[GGA-PBEsol] Sr2GaTe4 [P21/m]: volume per atom = 32.3 Å3/atom